First-principles data

A F–Mg defect pair (F_O–Mg_Zr) in monoclinic O2Zr (charge 0, spin 1/2, on the O site with 3 Zr at a mean 2.09 Å, about C1 symmetry, nucleus: O with 3 Zr at 2.05 to 2.21 Å, 2.66 Å from the atom with the most spin) was studied in PBEsol on HSE06 geometries (remark: this charge is never the stable one), where its a_iso(¹⁷O) equals -9.05 MHz, its ¹⁷O anisotropic HFCC A_aniso (A∥ = A_iso + 2A_aniso) equals -15.2 MHz, its nuclear quadrupole coupling constant of ¹⁷O equals -1.73 MHz and its N↑ − N↓ in the atom's Voronoi cell equals 0.097 electrons.
Ta migration by the vacancy mechanism in Ti2AlN (P63/mmc) (on Al's site, paired with a vacancy of Al) was studied in r2SCAN meta-GGA (remark: this method missed its lab check; diffusion in real samples may be far faster), where its Q with thermal equilibrium vacancies (relative to bulk Al) equals 4.29 eV.
An O atom (bonded to 1 Ga and 2 Zn at 1.81 to 1.92 Å) (the higher in coupling of 2 such) in amorphous oxide of Ga and Zn in the atomic ratio 1:5 (quenched sample no. 6, free of defects) was studied in LAK on r²SCAN geometries (remark: such values missed their lab check; a learned potential made the glass), where its nuclear quadrupole coupling constant C_Q of ¹⁷O equals 4.05 MHz.
The reaction NH2* → NH* + H* (decomposition of an adsorbed fragment; the group's H moves to a surface Si atom that is bonded to its site) at the two atoms of one dimer (Si-NH2 and bare Si) on 2×1-reconstructed 3C-SiC(001) surface, otherwise fully H-terminated (1.52 nm² surface cell) was studied in transition-state theory on HSE06-D3(BJ)//r²SCAN+rVV10 (remark: r2SCAN+rVV10 missed its lab check on barriers; the reference surface relaxed to a lower form), where its log10 k (k in s⁻¹) at 1100 °C equals 4.6, its log10 k (k in s⁻¹) at 1350 °C equals 6.0 and its log10 k (k in s⁻¹) at 1600 °C equals 7.1.
Within DD-RSH-CAM, an interstitial Mo atom in gallium aluminum phosphide (Ga3AlP4) (#215) (ordered alloy) (remark: a lower state may be missing; less sure for a partly filled d or f shell; this method missed its lab check) is found to have a (+/2+) CTL above the VBM of 0.60 eV, a (+/2+) CTL below the CBM of 1.77 eV, a (0/+) CTL above the VBM of 1.18 eV and a donor ionization energy (0/+) of 1.19 eV.
Within r2SCAN meta-GGA, interstitial Ga in 3C-GaP (net magnetization 0 μB (q = +3), 1 μB (q = +2)) (remark: one charge would lose its carrier to a band; such values missed their lab check) is found to have an emission linewidth at 0 K for electron capture by the +3 charge state of 0.15 eV.
aqueous H2O2/F⁻ oxidation of the Si-H bond, with Si(SiH3)(OH)2-H as a cluster model of silicon (multi-step oxidation pathway, 3 extra explicit waters, 1 mol L⁻¹ pre-associated etchant) was studied in ωB97M-V/C-PCM//B3LYP-D4 (remark: this method missed its lab check; probably too high, as this functional overestimates saddles with a long O-O bond), where its overall free-energy barrier ΔG‡ (25 °C, largest climb from the reactants or any earlier minimum) equals 98.7 kJ/mol and its base-10 logarithm of the per-bond Eyring rate in s⁻¹ at 25 °C and a pre-associated etchant concentration of 1 mol L⁻¹ equals -4.5.
One impact of a neutral 25 eV Ar atom on fluorinated monoclinic HfO2(-111), with 18.3 F per nm² (incident at 30° from the normal, on a line that passes 1.72 Å from F 1.0 Å above the top and 1.09 Å from Hf 0.5 Å below the top, slab at 0 K, depths below the host's highest atom, negative above it) was studied in r²SCAN molecular dynamics (remark: one trajectory, not a mean), where its depth coordinate of the projectile at time 1.2 fs equals -3.99 Å, its depth coordinate of the projectile at time 7.1 fs equals -3.42 Å, its depth coordinate of the projectile at time 13 fs equals -2.87 Å, its depth coordinate of the projectile at time 19 fs equals -2.32 Å, its depth coordinate of the projectile at time 25.1 fs equals -1.81 Å and its depth coordinate of the projectile at time 31.5 fs equals -1.36 Å.
A free-standing 3.22 nm thick (010) film of ZrSi2 (Cmcm) (21 atomic layers, both faces Si-terminated and cut 2.14 Å above the next Zr layer) was studied in PBEsol on rescaled r²SCAN geometries (remark: this method missed its lab check on elements' work functions), where its WF equals 5.30 eV.
An ordered monolayer of the alcohol C10H5F17O (R-OH → RO* + ½ H2, R = 1H,1H,2H,2H-perfluorodecyl) on bare Cu(111) (3.04 molecules per nm², 1 per cell) was studied in r²SCAN+rVV10 on rev-vdW-DF2 geometries (remark: not checked against measurements), where its SAM formation energy per molecule vs the unfunctionalized surface and gas-phase precursor (negative if exothermic) equals -1.28 eV and its substrate workfunction (WF) before SAM deposition equals 4.94 eV.
the aqueous cleavage of the Si-C bond of SiF3-CH2SiH3 (a cluster model of SiC or SiCO) by OH⁻ with N(CH3)4⁺ (3 further explicit waters, etchant at 1 mol/L, its parts already together, associative path) was studied in LC-ωPBE-D3(BJ)/SMD//B3LYP-D4 (remark: this method missed its lab check; the change with temperature is unreliable), where its base-10 logarithm of the per-bond Eyring rate in s⁻¹ at 80 °C and a pre-associated etchant concentration of 1 mol L⁻¹ equals -8.3.
K at the Mo position in rhombohedral MoS2 was studied in HSE06 hybrid DFT (remark: a charge may not be stable; a further charge may be stable), where its lowest thermodynamically stable charge state equals -3 e.
Within r²SCAN+rVV10, the band of the Si-O stretch of O bonded to Mo and Si (mixed with the Mo-O stretch of O bonded to Mo and Si; one mode per cell) at the reacting site after the step O-MoCl4* + H2O → O-MoCl3(OH)* + HCl (earlier: MoCl5 binds at O-H and loses Cl as HCl) on α-cristobalite SiO2(101) with 4.9 single silanols per nm² (1.6 nm² cell) (remark: not checked against measurements; the product may have lower forms) is found to have an IR band intensity per simulation cell (electric field along the surface normal) of 340 km/mol.
Within HSE06 hybrid DFT, a B–Si defect pair (B_Si–Si_Hf) in hafnon (HfO4Si) (charge 0, spin 1/2, about C1 symmetry, nucleus: Hf with 8 O at 2.00 to 2.49 Å, 2.49 Å from the atom with the most spin) (remark: a lower, rearranged state exists) is found to have a N↑ − N↓ in the atom's Voronoi cell of -0.010 electrons, a net p-electron spin within the atom's projector augmented-wave sphere of -0.001 electrons and a Nd↑ − Nd↓ in the atom's PAW sphere of -0.009 electrons.
Within RPBE, interstitial N at the coincidence interface of Si-terminated CoSi2(111) with Ta-terminated WC-type TaN(0001) (one solute atom per 0.86 nm², matched at 7:12 surface cells, rotated by 10.9°, TaN strained by -2.2% and -2.2%) (remark: not checked against measurements; an idealized interface, with no sites tried inside the TaN) is found to have a segregation energy from its most stable form, which pushes one Co off its site into an interstice, in bulk CoSi2 (negative if bound) (most stable site) of -2.15 eV.
Pd in place of one Co atom 0.2 Å below the Al/Co-terminated CoAl(110) surface was studied in rev-vdW-DF2, where its height of Pd relative to the top atomic plane of the clean surface equals -0.04 Å, its Pd offset from the lattice site equals 0.16 Å, its nearest-neighbor Pd–Al distance equals 2.53 Å, its nearest-neighbor Pd–Co distance equals 2.87 Å, its net charge on palladium (Bader partitioning) equals -1.81 e and its maximum host-atom displacement Δr_max equals 0.10 Å.